{"formula": "hexagonal Fe3Pt3SbAs2", "sg": "P-62m, No. 189", "xc": "GGA-PBEsol", "magnetic moment [μB/atom]": 0.92}
{"formula": "K2PO3F", "sg": "Pnma", "case": "neutral K vacancy (8-fold site), 28-atom cell, from the pure elements", "xc": "optB86b-vdW", "remark": "doubtful: it includes the strain energy of another functional's geometry", "formation energy [eV]": 4.97}